Computed values

Q: What does r²SCAN give for intermetallic CoIr [C2/m]?
A: The Drude plasma frequency is 5.34 eV, the root-mean-square Fermi velocity is 3.92 ×10⁵ m/s, the bulk resistivity × electron mean free path is 7.42 ×10⁻¹⁶ Ω m², the ħω_p,min is 4.48 eV, the ωp,max is 5.74 eV and the resistivity–mean free path product along the best axis is 5.96 ×10⁻¹⁶ Ω m².

Task: estimate the r²SCAN result for Ca2Au2In [Immm].
Answer: Drude plasma frequency 4.74 eV, root-mean-square Fermi velocity 6.59 ×10⁵ m/s, bulk resistivity × electron mean free path 16.4 ×10⁻¹⁶ Ω m², ħω_p,min 3.58 eV, ωp,max 5.55 eV and resistivity–mean free path product along the best axis 12.7 ×10⁻¹⁶ Ω m²

Task: estimate the r²SCAN result for intermetallic SrCa2Ag6 [P6/mmm].
Answer: Drude plasma frequency 5.30 eV, root-mean-square Fermi velocity 8.73 ×10⁵ m/s, bulk resistivity × electron mean free path 15.9 ×10⁻¹⁶ Ω m², ħω_p,min 4.44 eV, ωp,max 5.68 eV and resistivity–mean free path product along the best axis 14.0 ×10⁻¹⁶ Ω m²

Task: estimate the r²SCAN result for Mg3Ga [I4/mmm].
Answer: Drude plasma frequency 7.90 eV, root-mean-square Fermi velocity 11.4 ×10⁵ m/s, bulk resistivity × electron mean free path 9.31 ×10⁻¹⁶ Ω m², ħω_p,min 7.80 eV, ωp,max 8.10 eV and resistivity–mean free path product along the best axis 9.09 ×10⁻¹⁶ Ω m²

Q: What does r²SCAN give for intermetallic Co3In4 [R-3m]?
A: The Drude plasma frequency is 2.65 eV, the root-mean-square Fermi velocity is 2.74 ×10⁵ m/s, the bulk resistivity × electron mean free path is 21.6 ×10⁻¹⁶ Ω m², the ħω_p,min is 1.97 eV, the ωp,max is 2.94 eV and the resistivity–mean free path product along the best axis is 17.9 ×10⁻¹⁶ Ω m².

Task: estimate the r²SCAN result for Sc8Ge3Se4S [R-3m].
Answer: Drude plasma frequency 3.57 eV, root-mean-square Fermi velocity 6.29 ×10⁵ m/s, bulk resistivity × electron mean free path 24.5 ×10⁻¹⁶ Ω m², ħω_p,min 3.46 eV, ωp,max 3.62 eV and resistivity–mean free path product along the best axis 24.0 ×10⁻¹⁶ Ω m²

Task: estimate the r2SCAN+rVV10 result for the calcium lanthanum gold antimonide CaLaAu2Sb2 [P6_3/mmc].
Answer: Drude plasma frequency 2.43 eV, root-mean-square Fermi velocity 4.21 ×10⁵ m/s, bulk resistivity × electron mean free path 38.1 ×10⁻¹⁶ Ω m², ħω_p,min 2.23 eV, ωp,max 2.52 eV and resistivity–mean free path product along the best axis 35.4 ×10⁻¹⁶ Ω m²

Q: What does r²SCAN give for intermetallic La6CoRh2 [P2_1/c]?
A: The Drude plasma frequency is 1.96 eV, the root-mean-square Fermi velocity is 2.01 ×10⁵ m/s, the bulk resistivity × electron mean free path is 28.0 ×10⁻¹⁶ Ω m², the ħω_p,min is 1.89 eV, the ωp,max is 1.99 eV and the resistivity–mean free path product along the best axis is 26.9 ×10⁻¹⁶ Ω m².